First-principles data

N12 predicts that Sb substituting for Sn (5-fold site) in SrRh2Sn2 in Cmme (1 in 12) has a near-Fermi-level density of states (DOS, window half-width ≈ 0.4 eV) of 0.621 states/eV per atom.
DFT-LDA predicts that Sb substituting for Se (site 1 of 4) in MgCd3Se4 in P3m1 (1 in 16) (remark: doubtful: the moment doesn't fit the electron count, so bands are partly filled on this k-mesh) has a net spin magnetisation per cell of 0.556 μ_B and a maximum site-projected spin moment of 0.284 μ_B.
r2SCAN meta-GGA gives the (010) surface of Ba₂Si in Pnma, no. 62 (film 5.3 angstroms in thickness) (remark: doubtful) a work function Φ of 1.95 eV.
SOGGA gives the (11-20) surface of Cl₆InNiRb in P312, no. 149 (film 9.5 angstroms in thickness) an electron affinity χ of 5.51 eV.
r2SCAN+SOC gives Ag₂CdS₃SiTe in Cm, no. 8 a theoretical VBM–CBM gap of 0.98 eV.
HSE06 hybrid DFT predicts that a neutral molybdenum monovacancy in MoNb₂TaW₄ in Pmmm, no. 47 (calculated in a cell of 32 atoms) has a near-Fermi-level density of states (DOS, window half-width ≈ 0.4 eV) of 0.505 states/eV per atom.
MACE-MPA-0 (machine-learned potential) predicts that germanium at the indium position in Cu3Au-type InPt₃ (1-in-8 replacement) has a ΔE_sub of 0.43 eV.
r2SCAN meta-GGA gives titanium at the gold position in L12 AuCu₃ in Pm-3m, no. 221 (1-in-8 replacement) a unit-cell edge length a of 3.732 Å, a mean dopant–neighbour distance over the 12 closest atoms of 2.611 Å and a volume change per atom of -0.407 %.